{"formula": "reaction H₂O₂* → OOH* + H* on Ir(111) precovered with 1.9 hfac per nm²", "case": "1.61 nm² cell, hfac: hexafluoroacetylacetonate", "xc": "RPBE//rev-vdW-DF2", "remark": "an adsorbed state may be short-lived; the barrier may be far too high, as the path may not begin at the reactant's lowest pose; only an estimate, as no saddle converged; a reactant or product has no intact minimum; further bonds break past the saddle; the reactant is unbound in this method, so this means little", "reaction barrier measured from the adsorbed reactant [eV]": 0.54}
{"formula": "decomposition of surface-bound CH₃CH(CH₃)OH to surface-bound CH₃C(CH₃)OH and H on Mo(110) with 10.7 coadsorbed CO per nm²", "case": "1.12 nm² cell", "xc": "r²SCAN+rVV10//rev-vdW-DF2", "remark": "the same calculation in rev-vdW-DF2 missed its lab check on clean surfaces' barriers; the barrier may be too high, as the path starts above the reactants' lowest state; the layer rearranges into a higher form than its reference, and a lower one may exist; the barrier may be too low, as DFT didn't follow the whole path", "reaction barrier measured from the adsorbed reactant [eV]": 1.20, "transition-state energy relative to the gas-phase reactant [eV]": 0.93}
{"formula": "decomposition of adsorbed COH into adsorbed OH and adsorbed C on Al/Cu-terminated θ-CuAl₂(101)", "xc": "r²SCAN+rVV10//rev-vdW-DF2", "remark": "the same calculation in rev-vdW-DF2 missed its lab check", "reaction barrier measured from the adsorbed reactant [eV]": 0.15}
{"formula": "SiH₃N(CH₃)₂* → SiH₂N(CH₃)₂* + H* on the Ni-terminated (100) surface of δ-Ni₂Si (b < a < c setting) with 3.8 N(CH₃)₂/nm² preadsorbed", "case": "1.05 nm² cell", "xc": "r²SCAN+rVV10//rev-vdW-DF2", "remark": "the same calculation in rev-vdW-DF2 missed its lab check on clean surfaces' barriers; the surface itself rearranges; the layer rearranges into a higher form than its reference, and a lower one may exist", "reaction barrier measured from the adsorbed reactant [eV]": 0.16, "transition-state energy relative to the gas-phase reactant [eV]": -1.61, "TS energy shift, covered minus clean surface, gas-referenced [eV]": 0.82}
{"formula": "elementary step Hf(NH₂)Br₃* → Hf(NH)Br₃* + H* at the Hf/N-terminated (100) surface of HfN", "xc": "optB88-vdW//rev-vdW-DF2", "remark": "the same calculation in rev-vdW-DF2 missed its lab check", "reaction barrier measured from the adsorbed reactant [eV]": 1.36}
{"formula": "elementary step CH₂CH* + * → C₂H₂* + H* on NiAl(100) with Al termination", "xc": "optB88-vdW//rev-vdW-DF2", "remark": "the same calculation in rev-vdW-DF2 missed its lab check", "reaction barrier measured from the adsorbed reactant [eV]": 0.52}
{"formula": "the reaction N2H4* → 2 NH2* on Ru(0001) precovered with 1.3 hfac per nm²", "case": "1.59 nm² cell, hfac: hexafluoroacetylacetonate", "xc": "rev-vdW-DF2", "remark": "this method missed its lab check on clean surfaces' barriers", "reaction barrier measured from the adsorbed reactant [eV]": 0.62, "Ea,rev (from separately adsorbed products) [eV]": 1.62}
{"formula": "reaction Co(iPr-amd)2* → Co(CH3CH(CH3)NC(CH3)NC(CH3)CH3)(iPr-amd)* + H* on Co/Si-terminated CoSi(100) precovered with 20.5 Co per nm²", "case": "1.56 nm² cell, iPr-amd: N,N'-diisopropylacetamidinate", "xc": "rev-vdW-DF2", "remark": "this method missed its lab check on clean surfaces' barriers", "reaction barrier measured from the adsorbed reactant [eV]": 0.75, "transition-state energy relative to the gas-phase reactant [eV]": -4.22, "TS energy shift, covered minus clean surface, gas-referenced [eV]": -0.65}
{"formula": "dissociation of adsorbed RhCl(PF₃)₂ into adsorbed Rh(PF₃)₂ and Cl on O-precovered Rh(211) (7.9 O atoms per nm²)", "case": "1.78 nm² cell", "xc": "optB88-vdW//rev-vdW-DF2", "remark": "the same calculation in rev-vdW-DF2 missed its lab check on clean surfaces' barriers; the surface itself rearranges; the layer rearranges into a higher form than its reference, and a lower one may exist; it may split as it lands; the barrier may be far too high, as the path may not begin at the reactant's lowest pose; the saddle has no imaginary mode on a rigid slab", "reaction barrier measured from the adsorbed reactant [eV]": 0.60}
{"formula": "the reaction Ti(N(CH3)2)4* → Ti(N(CH3)2)3* + N(CH3)2* on Si-terminated C54-TiSi2(111) precovered with 5.5 I per nm²", "case": "1.82 nm² cell", "xc": "r²SCAN+rVV10//rev-vdW-DF2", "remark": "the same calculation in rev-vdW-DF2 missed its lab check on clean surfaces' barriers; the barrier may be too high, as the path starts above the reactants' lowest state; the layer rearranges into a higher form than its reference, and a lower one may exist", "reaction barrier measured from the adsorbed reactant [eV]": 0.31}
{"formula": "surface reaction CH₂C(CH₂)NH₂* → CH₂C(CH₂)NH* + H* over η2-CuAl(001) (Al/Cu termination, b < c < a setting)", "xc": "rev-vdW-DF2", "remark": "this method missed its lab check", "reaction barrier measured from the adsorbed reactant [eV]": 1.08}
{"formula": "the reaction SiHCl3* → SiHCl2* + Cl* on Ni/Si-terminated NiSi(111) precovered with 1.7 CH2CHCH2 per nm²", "case": "1.16 nm² cell", "xc": "rev-vdW-DF2", "remark": "this method missed its lab check on clean surfaces' barriers; the saddle is mainly another motion than the bond's breaking", "reaction barrier measured from the adsorbed reactant [eV]": 0.19, "Ea,rev (from separately adsorbed products) [eV]": 1.68, "TS energy shift, covered minus clean surface, gas-referenced [eV]": -0.51}